{"compound": "wurtzite GaN", "space_group": "P63mc", "system": "interstitial F, charge +1, C1 symmetry", "method": "HSE06 at r²SCAN's lattice", "length of the defect's F-N bond [Å]": 1.467}